When Pt3TeS4Se (R3, No. 146) is calculated with LDA (remark: doubtful: the gap is so narrow that the bands may be crossed or inverted), the calculated E_g (direct) is 0.508 eV.
When SrCa2Te3 (P-3m1, No. 164) is calculated with r2SCAN, the calculated E_g (direct) is 2.951 eV.
When the (110) surface of Ba2AuP (Fm-3m) (11.0 Å film) is calculated with HSE03, the calculated E_g (direct) is 1.097 eV.
We ran HSE06+D3(BJ) on an isolated sheet of AsSeCl (P63mc, No. 186) (1 monolayer) and found that its calculated E_g (direct) is 2.715 eV.